Within r2SCAN-D4/SMD//B3LYP-D4, the conversion of SiF2(NH2)2 and H2O to NH3 and SiF2(OH)(NH2) in an aqueous medium (undissociated molecules at 1 mol/L in pure water, no explicit solvent) (remark: checked against only a few measurements) is found to have a Gibbs energy of reaction at 25 °C of -40.7 kJ/mol.
Within LC-ωPBE-D3(BJ)/SMD//B3LYP-D4, the conversion of HCl and Ge(OH)2(OGeH3)2 to GeH3(OH) and GeCl(OH)2(OGeH3) in an aqueous medium (undissociated molecules at 1 mol/L in pure water, no explicit solvent) (remark: checked against only a few measurements) is found to have a Gibbs energy of reaction at 25 °C of -27.5 kJ/mol.